DFT results

1. Ca4PBiO in I4mm: r²SCAN calculated band gap 1.45 eV
2. monoclinic TlNbO4 (thallium niobium oxide) in P2/c: HSE12s+SOC calculated band gap 3.95 eV
3. rhombohedral BaSrS2O6 in R-3: LDA calculated band gap 4.21 eV
4. Ti2CSi in P63/mmc, +1% biaxial strain in the (0001) plane: SCAN calculated band gap 0.00 eV
5. MnPt5 in Cmmm, -2% biaxial strain in the (010) plane: HISS calculated band gap 0.00 eV
6. monoclinic HgGa2PbCl4 (mercury gallium lead chloride) in C2/m: HSE06 calculated band gap 2.51 eV
7. YScIn2N4 in R-3m: DD-r²SCANH calculated band gap 3.20 eV
8. SiAsS in P-1, +1.2% uniaxial strain along [100]: r²SCAN+D3(BJ) calculated band gap 1.45 eV